First-principles data

## Pb7BiTe8 (space group Fm-3m)
DFT-r2SCAN results
shear modulus of elasticity: 15 GPa
Young's modulus (Y): 41 GPa

## MnV2F12 (space group P21)
r²SCAN+U+rVV10 results
bulk modulus B0: 22 GPa

## MnSiTe3 (space group P-31c)
DFT-r2SCAN results
bulk modulus B0: 39 GPa

## ZrMnAl (space group Imma), (103)-oriented surface
DFT-r2SCAN results
specific surface energy: 1.90 J/m2

## NaSrHO (space group Amm2)
DFT-r2SCAN results
calculated bandgap: 3.58 eV

## Ag5MgBeAl5Te12 (space group C2)
HSEsol results
calculated bandgap: 2.09 eV

## Na2SiO3 (space group Cmc21)
derived from the study of a defect (r²SCAN, against HSE06's band edges), and from the study of self-trapping (r²SCAN, with the carrier's self-interaction removed) results
energy change on substituting a proton for a hole: -0.60 eV

## PbGe24Si11O72 (space group P2)
DFT-r2SCAN results
atomic volume: 15.2 A^3/atom

## ZnInGaO4 (space group R3m)
DFT-r2SCAN results
total magnetic moment per atom: 0.00 μB per atom

## CsY6Au14 (space group P4/mmm)
DFT-r2SCAN results
total magnetic moment per atom: 0.00 μB per atom

## Cs2Cu2ThS4 (space group C2/m), (001)-oriented surface
DFT-r2SCAN results
E_vac − E_VBM: 1.53 eV

## Ba2Sc8Ir5Cu3 (space group I4/mmm)
DFT-PBEsol results
bulk modulus B0: 41 GPa